{"formula": "TiHfGa4Ba8Te2O24", "sg": "R-3m", "xc": "HSE06", "calculated minimum direct band gap [eV]": 3.53}
{"formula": "ReZn4N5", "sg": "Cc", "xc": "HSE06", "calculated minimum direct band gap [eV]": 2.78, "density ρ [g cm⁻³]": 6.95}